PbO₂ (lead oxide) (No. 62) / r²SCAN / crystallographic density Dx 9.93 g/cm3 / signed distance to the hull of all other phases (positive above) 65 meV per atom / cohesive energy of the solid 3.73 eV atom⁻¹ / total density of states (TDOS) at EF 0.02 per eV per atom; vs lab value: PbO2 (P42/mnm): density = 9.37 g/cm³ (298 K), cohesive energy = 3.34 eV per atom (heats of formation)
Ca2Rh3Ge5 (Ibam) / r²SCAN / crystallographic density Dx 6.97 g/cm3 / signed distance to the hull of all other phases (positive above) 29 meV per atom / cohesive energy of the solid 4.69 eV atom⁻¹ / total density of states (TDOS) at EF 0.41 per eV per atom
intermetallic RuIn₃ (No. 136) / r2SCAN+rVV10 / crystallographic density Dx 8.33 g/cm3 / signed distance to the hull of all other phases (positive above) -217 meV per atom / cohesive energy of the solid 3.89 eV atom⁻¹
Mg₂Rh₃Si (magnesium rhodium silicide) (No. 65) / r²SCAN / crystallographic density Dx 7.75 g/cm3 / signed distance to the hull of all other phases (positive above) -32 meV per atom / cohesive energy of the solid 4.83 eV atom⁻¹ / total density of states (TDOS) at EF 0.21 per eV per atom